Computed values

Task: estimate the r2SCAN result for RePtNiGa [F-43m] (on the lattice of MnPtNiGa).
Answer: total magnetic moment per atom 0.41 μB/atom

Q: What does PBE give for La2NiSnO6 [P21/c] (+1.5% biaxial strain in the (001) plane, other dimensions held)?
A: The total magnetic moment per atom is 0.20 μB/atom.

Task: estimate the LDA result for TaReS₂Se₂ [P3m1, trigonal].
Answer: total magnetic moment per atom 0.00 μB/atom

Task: estimate the PBEsol result for Co₂InSb [Fm3̄m, cubic] (at 4 GPa).
Answer: total magnetic moment per atom 0.33 μB/atom

Q: What does PBEsol give for Co2CuAl2 [R-3m] (-1.2% biaxial strain in the (0001) plane)?
A: The total magnetic moment per atom is 0.41 μB/atom.

Q: What does PBEsol give for WMoCo₆ [P6̄m2, hexagonal]?
A: The total magnetic moment per atom is 0.19 μB/atom.

Q: What does r2SCAN give for Y4MnO7 [C2/m]?
A: The total magnetic moment per atom is 0.00 μB/atom.

Q: What does WC give for CoNiAl [P3m1, trigonal]?
A: The total magnetic moment per atom is 0.44 μB/atom.

Task: estimate the PBE result for Fe₅MnO₈ [F4̄3m, cubic].
Answer: total magnetic moment per atom 0.64 μB/atom
In experiments on Mn0.5Fe2.5O4 (alloy, spinel, Fd-3m), the saturation moment per atom is 0.643 μB.

Task: estimate the LAK result for MnRhAs [P6̄2m, hexagonal].
Answer: total magnetic moment per atom 1.32 μB/atom

Task: estimate the r2SCAN result for TlCrO3 [Pnma].
Answer: total magnetic moment per atom 0.00 μB/atom

Q: What does LDA give for Mn2PtNi5 [P4/mmm] (-3% uniaxial strain along [100])?
A: The total magnetic moment per atom is 1.04 μB/atom.